Calculated properties

Within HSE06 ΔSCF on r²SCAN geometries, a F(O)-C(O) pair in monoclinic O2Zr (charge -1, on the O site with 4 Zr at 2.15 to 2.27 Å and the O site with 3 Zr at 2.05 to 2.16 Å, atom: Zr with 5 O at 2.08 to 2.29 Å, 1 C at 2.12 Å and 1 F at 2.35 Å, 2.1 Å from the defect) (remark: such values missed their lab check, which had only other elements) is found to have a core-level Zr 3d binding-energy shift (relative to the perfect crystal) of -1.24 eV. Within PBEsol ΔSCF on r²SCAN geometries, Pt on Hf's site in HfZrO4 (Pc) (polar orthorhombic phase, Hf and Zr in alternate (001) planes, charge -2, atom: Zr with 7 O at 2.04 to 2.33 Å and 1 Pt at 2.86 Å, 2.9 Å from the defect) (remark: such values missed their lab check, which had only other elements) is found to have a core-level Zr 3d binding-energy shift (relative to the perfect crystal) of -0.35 eV. A Zr atom (bonded to 6 O at 1.95 to 2.21 Å; 0.1 Å into the amorphous ZrO2 from the interface) in a stack of amorphous ZrO2 on amorphous SiO2 was studied in HSE06 ΔSCF (remark: atoms' shifts narrowly missed their lab check; one small model of the interface), where its core-level Zr 3d binding-energy shift (relative to the mean line inside the amorphous ZrO2) equals 0.08 eV. Within HSE06 ΔSCF, a Zr atom (bonded to 7 O at 2.03 to 2.26 Å; 5.4 Å from the defect's centre; 6.3 Å into the orthorhombic Hf0.5Zr0.5O2 from the interface) at interstitial H (charge +1; 2.2 Å into the orthorhombic Hf0.5Zr0.5O2 from the interface) in a stack of layer of (100)-oriented o-Hf0.5Zr0.5O2 with an amorphous SiO2 underlayer (remark: atoms' shifts narrowly missed their lab check; one small model of the interface; the alloy is an ordered stand-in) is found to have a core-level Zr 3d binding-energy shift (relative to the mean line inside the orthorhombic Hf0.5Zr0.5O2 without the defect) of 0.15 eV. A Zr atom (bonded to 6 O at 2.00 to 2.73 Å; 2.0 Å from the defect's centre; 0.5 Å into the amorphous ZrO2 from the interface) at an O vacancy (charge 0; 0.6 Å into the amorphous ZrO2 from the interface) in a stack of all-amorphous ZrO2-on-Al2O3 stack was studied in r²SCAN ΔSCF on HSE06 geometries (remark: atoms' shifts narrowly missed their lab check; one small model of the interface), where its core-level Zr 3d binding-energy shift (relative to the mean line inside the amorphous ZrO2 without the defect) equals -0.53 eV. Within r²SCAN ΔSCF, C on Si's site next to Zr on Si's site in α-quartz SiO2 (P3221) (charge 0, atom: Zr with 4 O at 1.93 to 1.97 Å, part of the defect) (remark: such values missed their lab check, which had only other elements) is found to have a core-level Zr 3d binding-energy shift (relative to Zr on Si's site at charge 0) of 0.18 eV, an initial-state part of the Zr 3d shift (relative to Zr on Si's site at charge 0) of 0.24 eV and a final-state (screening) part of the Zr 3d shift (relative to Zr on Si's site at charge 0) of -0.06 eV.